First-principles data

| crystal | space group | case | functional | remark | result | expt. |
|---|---|---|---|---|---|---|
| CaGaN | P4/nmm | - | PBE | - | lattice parameter a 3.591 Å; lattice parameter c 7.549 Å | a = 3.57, c = 7.558 Å (Z phase, filled θ-CuTi type) |
| orthorhombic magnesium zinc oxide MgZnO2 | Pmmn, #59 | nitrogen-for-oxygen substitution (N_O) (next to 2 Mg and 4 Zn), (010)-oriented, in-plane biaxial strain of -2%, 1 of 16 sites doped | PBE+D3 | doubtful: it includes the strain energy of another functional's geometry | substitutional energy 4.8 eV | - |
| C14 CaMg2 | - | - | PBEsol+D3(BJ) | doubtful | density of states within about 0.4 eV of the Fermi energy 0.726 states/eV per atom | - |
| alpha-HgI2 | P42/nmc | sheet, 2 layers | r²SCAN+D3(BJ) | - | E_vac − E_CBM 4.5 eV | - |
| cubic NiIr3 intermetallic | Pm-3m, #221 | - | MACE-MPA-0 (machine-learned potential) | - | formation enthalpy 0.1 eV/atom | - |
| Cd2ZnSeTe2 | P3m1 | - | HSE06@PBE | - | calculated minimum direct energy gap 1.144 eV | - |
| triclinic Zn4Sn2SiGeN8 | P1, #1 | - | PBE+D3 | doubtful: it includes the strain energy of another functional's geometry | mixing enthalpy with respect to Pc Zn2SnSiN4 and Pc Zn2SnGeN4 2.804 meV atom⁻¹ | - |
| monoclinic Si2CGe | Cm, #8 | - | GFN1-xTB (tight binding) | - | density of states within about 0.4 eV of the Fermi energy 0.064 states/eV per atom | - |
| cubic B4P3N | P-43m, #215 | - | GFN1-xTB (tight binding) | - | H_V (empirical estimate) 24.13 GPa; isotropic aggregate V_P 11.64 km/s; shear sound speed (polycrystalline) 7.280 km/s; Debye temperature (elastic) 1096 K | - |
| orthorhombic CuSn4 intermetallic | Ccce, #68 | - | PET-MAD-S 1.6 (machine-learned potential) | doubtful | lowest zone-centre optic mode frequency (negative when imaginary) 27.60 cm-1 | - |
| rhombohedral sodium lithium tantalum oxide NaLiTa2O6 | R3, #146 | - | PBEsol | - | electron effective mass 2.39 m_0 | - |
| rhombohedral Bi2Te2S | R-3m, #166 | 2D sheet, 2 layers thick | PBE+D3(BJ) | - | reciprocal of the direction-averaged inverse hole effective mass 0.315 m_0 | - |
| tetragonal nickel sulfide NiS | P4_2/mmc, #131 | neutral nickel antisite on the sulfur site (Ni_S), S-rich case, periodic cell with 32 atoms | PET-MAD-S 1.6 (machine-learned potential) | - | ΔE_f 4.7 eV | - |
| orthorhombic Cu6AlSn intermetallic | Pmm2, #25 | - | r2SCAN | - | density of states within about 0.4 eV of the Fermi energy 0.275 states/eV per atom | - |
| orthorhombic indium sodium oxide InNa3O2 | Pmmm, #47 | neutral sodium vacancy (V_Na) (12-fold site), 24-atom supercell | r2SCAN | - | density of states within about 0.4 eV of the Fermi energy 0.269 states/eV per atom | - |
| orthorhombic tin germanide SnGe3 | Fmm2, #42 | arsenic-for-tin substitution (As_Sn), sublattice concentration 1/8 | r2SCAN | - | substitutional energy 0.4 eV | - |
| monoclinic Mg2Ge2As3P | C2, #5 | - | PBE | - | reciprocal of the direction-averaged inverse hole effective mass 0.162 m_0; mixing enthalpy with respect to I-42d MgGeP2 and I-42d MgGeAs2 2.185 meV atom⁻¹ | - |
| orthorhombic AuCuIn intermetallic | Cmcm, #63 | - | SevenNet-l3i5 (machine-learned potential) | - | formation enthalpy -0.1 eV/atom | - |
| hexagonal Li3P | - | cadmium-for-lithium substitution (Cd_Li) (9-fold site), (0001)-oriented, in-plane biaxial strain of +2%, 1 of 54 sites doped | PBEsol | doubtful | substitutional energy 1.2 eV | - |
| B20 CoGe | P2_13, #198 | (001) facet, film 7.0 angstroms in thickness | MACE-MPA-0 (machine-learned potential) | - | specific surface energy 1.3 J/m2 | - |
| rhombohedral MgZnSiGeO6 | R3, #146 | - | r2SCAN | - | electron effective mass 0.36 m_0 | - |
| trigonal vanadium sulfide VS2 | P-3m1, #164 | 2D sheet, 2 layers thick | LDA | - | density of states within about 0.2 eV of the Fermi energy 0.642 states/eV per atom | - |
| rhombohedral Cd5S2SeTe2 | R3m, #160 | (11-20) facet, film 4.3 angstroms in thickness | vdW-DF-C09 | - | ionization energy 5.6 eV | - |
| rock-salt MgO | - | zinc-for-magnesium substitution (Zn_Mg), sublattice concentration 1/16 | r2SCAN | - | lattice parameter a 4.200 Å; average distance from the impurity site to the 6 nearest atoms 2.127 Å; ΔV_atom/V_atom 0.384 % | - |
| ThPb intermetallic | - | (11-20) slab, roughly 9 Å in thickness, outermost Pb sites occupied by Sn | r2SCAN | - | work function Φ 3.2 eV | - |
| tetragonal cadmium mercury selenide CdHg3Se4 | P-42m, #111 | gallium-for-mercury substitution (Ga_Hg) (site 2 of 2), (001)-oriented, in-plane biaxial strain of -0.5%, 1 of 12 sites doped | PBEsol | doubtful | substitutional energy -0.5 eV | - |
| cubic Rb2SbCl6 | Fm-3m, #225 | (111) facet, film 17.5 angstroms in thickness | PBEsol | - | mean nearest-neighbour distance 2.727 Å; slab thickness between the outermost nuclei 14.56 Å; closest atom–atom distance 2.504 Å | - |
| W | - | (001) slab, roughly 14 Å in thickness, outermost W sites occupied by Ti | LDA | - | density of states within about 0.2 eV of the Fermi energy 0.818 states/eV per atom | - |
| rhombohedral indium gallium aluminum arsenide InGa2Al2As5 | R3m, #160 | (11-20) facet, film 6.1 angstroms in thickness | PBE | - | E_vac − E_CBM 4.8 eV | - |
| monoclinic Sc2TiSiO7 | Cm, #8 | (010) facet, film 8.8 angstroms in thickness | PBEsol | - | E_vac − E_CBM 2.5 eV | - |
| trigonal indium aluminum gallium nitride In3Al2GaN6 | P31m, #157 | - | PET-OMat-S (machine-learned potential) | - | V/N 13 Å3/atom | - |
| CuNi3Sn2 | Immm | (001) surface, 6.4 Å film | PBE | - | mean nearest-neighbour distance 2.560 Å; slab thickness between the outermost nuclei 4.125 Å; closest atom–atom distance 2.477 Å | - |